First-principles data

1. GeNb2O7 (C2/c), temperature: 1600: PET-MAD, by classical dynamics mean linear thermal expansion from 300 K to 1600 K in dynamics under a universal potential 11.4 10⁻⁶/K
2. ZrIrSi (Pnma), temperature: 1600: PET-MAD mean linear thermal expansion from 300 K to 1600 K in dynamics under a universal potential 9.6 10⁻⁶/K, largest less least expansion among the cell's axes, from 300 K to 1600 K, in dynamics under a universal potential 1.6 10⁻⁶/K
3. ScNbGe (P4/nmm), temperature: 1600: PET-OMat mean linear thermal expansion from 300 K to 1600 K in dynamics under a universal potential 11.3 10⁻⁶/K, largest less least expansion among the cell's axes, from 300 K to 1600 K, in dynamics under a universal potential 4.0 10⁻⁶/K
4. CsAlO2 (Cmce), temperature: 1600: PET-MAD mean linear thermal expansion from 300 K to 1600 K in dynamics under a universal potential 22.5 10⁻⁶/K, largest less least expansion among the cell's axes, from 300 K to 1600 K, in dynamics under a universal potential 39.8 10⁻⁶/K
5. Np2Ir3In (P63/mmc), temperature: 1600: PET-OMat mean linear thermal expansion from 300 K to 1600 K in dynamics under a universal potential 13.1 10⁻⁶/K, largest less least expansion among the cell's axes, from 300 K to 1600 K, in dynamics under a universal potential 13.8 10⁻⁶/K
6. Ir2BeAl (P4/mmm), temperature: 1600: PET-MAD mean linear thermal expansion from 300 K to 1600 K in dynamics under a universal potential 9.5 10⁻⁶/K, largest less least expansion among the cell's axes, from 300 K to 1600 K, in dynamics under a universal potential 0.0 10⁻⁶/K
7. WNiB2 (Pnma), temperature: 1600: PET-MAD mean linear thermal expansion from 300 K to 1600 K in dynamics under a universal potential 10.5 10⁻⁶/K, largest less least expansion among the cell's axes, from 300 K to 1600 K, in dynamics under a universal potential 3.5 10⁻⁶/K
8. SnGe2O6 (P4_2/mnm), temperature: 1600: PET-MAD mean linear thermal expansion from 300 K to 1600 K in dynamics under a universal potential 9.4 10⁻⁶/K, largest less least expansion among the cell's axes, from 300 K to 1600 K, in dynamics under a universal potential 5.4 10⁻⁶/K